Calculated properties

When a C atom (in C3H5O2; bonded to 2 H and 2 C) of reacted EtCOOH (split into C3H5O2 (on Hf) and H (on O)) on hydroxylated monoclinic HfO2(-111), with 2.3 terminal OH and 2.3 bridging OH per nm² (coverage 0.76 per nm²) is calculated with r2SCAN+rVV10 (remark: other products may be lower), the minimum bond distance r<sub>min</sub>(C–H) is 1.09 Å, the C-H bond length (max) is 1.10 Å, the shortest C-C bond distance is 1.51 Å, the max. C-C bond distance is 1.52 Å and the height along the surface normal, measured from the adsorbate-free slab's topmost heavy atom is 2.1 Å. When a C atom (in C2H5; bonded to 2 H and C, and to 2 Rh of the surface) of reacted ZnEt2 (split into C2H5Zn (on Rh) and C2H5 (on Rh)) on bare Rh(111) (coverage 1.01 per nm²) is calculated with r2SCAN+rVV10 (remark: other products may be lower), the minimum bond distance r<sub>min</sub>(C–H) is 1.10 Å, the C-H bond length (max) is 1.16 Å, the C–C bond length is 1.52 Å, the shortest adsorbate–surface C–Rh distance is 2.10 Å, the longest adsorbate–surface C–Rh bond is 2.35 Å and the height along the surface normal, measured from the adsorbate-free slab's topmost heavy atom is 1.9 Å. We ran r2SCAN+rVV10 on a C atom (in C2H6N; bonded to 3 H and N; one of 2 alike) of reacted ZrCp(NMe2)3 (split into C9H17N2Zr (on O and Zn) and C2H6N (on Ga)) on bare amorphous InGaZnO4 (coverage 0.86 per nm²) (remark: one small patch, and a learned potential made the glass; other products may be lower) and found that its minimum bond distance r<sub>min</sub>(C–H) is 1.09 Å, its C-H bond length (max) is 1.10 Å, its r(C-N) is 1.46 Å and its height along the surface normal, measured from the adsorbate-free slab's topmost heavy atom is 0.0 Å. When a C atom (bonded to 3 H and Al; one of 2 alike) of intact adsorbed AlMe2Cl on bare NiAl(110) (coverage 1.08 per nm²) is calculated with r2SCAN+rVV10, the minimum bond distance r<sub>min</sub>(C–H) is 1.09 Å, the C-H bond length (max) is 1.10 Å, the r(C-Al) is 1.96 Å and the height along the surface normal, measured from the adsorbate-free slab's topmost heavy atom is 3.3 Å. When a C atom (in C5H7O2; bonded to 3 H and C; one of 2 alike) of reacted acetylacetone (enol) (split into C5H7O2 (on Mo) and H (on Mo)) on Mo(110)-(2×1) with 0.5 ML of O in threefold hollow sites (θ = 0.89 nm⁻²) is calculated with r2SCAN+rVV10 (remark: other products may be lower), the minimum bond distance r<sub>min</sub>(C–H) is 1.09 Å, the C-H bond length (max) is 1.10 Å, the C–C bond length is 1.48 Å and the height along the surface normal, measured from the adsorbate-free slab's topmost heavy atom is 2.5 Å. We ran r2SCAN+rVV10 on a surface C atom (bonded to 3 H, and to N of the adsorbate; 5.4 Å above the adsorbate-free surface's top heavy atom) beside reacted Sn(NMe2)4 (split into C4H12N2Sn (with no bond to the surface), C2H6N (on Si) and C3H9N (with CH3 from the slab, with no bond to the surface)) on α-cristobalite SiO<sub>2</sub> (101) with a trimethylsiloxy grafting density of 2.4 nm⁻² and a surface OH density of 2.4 nm⁻² (θ = 0.61 nm⁻²) (remark: one of several forms of this termination; other products may be lower) and found that its minimum bond distance r<sub>min</sub>(C–H) is 1.09 Å, its C-H bond length (max) is 1.10 Å and its bond length between surface C and adsorbate N is 1.46 Å. When a C atom (in C8H22MoN4; bonded to 2 H and N, and to W of the surface) of reacted Mo(NMe2)4 (split into C8H22MoN4 (on W) and 2 × H (on W)) on bare W(110) surface (θ = 0.88 nm⁻²) is calculated with r2SCAN+rVV10 (remark: other products may be lower), the minimum bond distance r<sub>min</sub>(C–H) is 1.08 Å, the C-H bond length (max) is 1.10 Å, the r(C-N) is 1.46 Å, the d(C–W_surf) is 2.26 Å and the height along the surface normal, measured from the adsorbate-free slab's topmost heavy atom is 2.2 Å. We ran r2SCAN+rVV10 on a C atom (bonded to 3 H and C; one of 2 alike) of intact adsorbed acetone on bare Ru(0001) surface (θ = 0.99 nm⁻²) and found that its minimum bond distance r<sub>min</sub>(C–H) is 1.09 Å, its C-H bond length (max) is 1.10 Å, its C–C bond length is 1.50 Å and its height along the surface normal, measured from the adsorbate-free slab's topmost heavy atom is 2.9 Å. We ran r2SCAN+rVV10 on a C atom (in C6H23HfN6Ti; bonded to 3 H and N; one of 6 alike) of the adsorbed product of the step Hf-N-H* + Ti(NMe2)4 → Hf-N-Ti(NMe2)3* + HNMe2 (earlier: HfCl4 binds at N-H and loses Cl as HCl, then NH3 replaces the grafted group's Cl with NH2, releasing HCl (three times)) on (0001)-oriented β-Si<sub>3</sub>N<sub>4</sub> with surface concentrations of 6.0 × 10¹⁴ NH<sub>2</sub>/cm² and 6.0 × 10¹⁴ NH/cm² (θ = 0.67 nm⁻²) (remark: the product may have lower forms) and found that its minimum bond distance r<sub>min</sub>(C–H) is 1.09 Å, its C-H bond length (max) is 1.11 Å, its r(C-N) is 1.45 Å and its height along the surface normal, measured from the adsorbate-free slab's topmost heavy atom is 3.3 Å. We ran r2SCAN+rVV10 on a C atom (in C2H6N; bonded to 3 H and N; C-N 1.43 Å) of reacted Zr(NMe2)4 (split into C6H18N3Zr (on O and Zr) and C2H6N (on Zr)) on clean monoclinic ZrO<sub>2</sub>(-111) surface (θ = 0.75 nm⁻²) (remark: other products may be lower) and found that its minimum bond distance r<sub>min</sub>(C–H) is 1.09 Å, its C-H bond length (max) is 1.12 Å and its height along the surface normal, measured from the adsorbate-free slab's topmost heavy atom is 1.6 Å. When a C atom (in C6H15InN; bonded to 2 H and 2 C) of reacted (3-dimethylaminopropyl)dimethylindium (split into C6H15InN (on Cu) and CH3 (on Cu)) on bare Cu(111) surface (θ = 1.14 nm⁻²) is calculated with r2SCAN+rVV10 (remark: other products may be lower), the minimum bond distance r<sub>min</sub>(C–H) is 1.10 Å, the C-H bond length (max) is 1.11 Å, the shortest C-C bond distance is 1.51 Å, the max. C-C bond distance is 1.52 Å and the height along the surface normal, measured from the adsorbate-free slab's topmost heavy atom is 3.0 Å. When a C atom (bonded to 3 H and Pt; C-Pt 2.10 Å) of intact adsorbed Pt(MeCp)Me3 on bare Si(100), with buckled dimers (p(2×2)) (coverage 0.85 per nm²) is calculated with r2SCAN+rVV10 (remark: partly dissociated, with a bond stretched by over 18%; at best metastable, as a reacted form is lower), the minimum bond distance r<sub>min</sub>(C–H) is 1.09 Å, the C-H bond length (max) is 1.10 Å and the height along the surface normal, measured from the adsorbate-free slab's topmost heavy atom is 4.4 Å.